First-principles data

crystal & space group & method & surface energy [J/m2] \\
\hline
HgMgSe$_{4}$Zn$_{2}$ (110) surface & I$\bar{4}$ & DFT-r2SCAN & 0.5 \\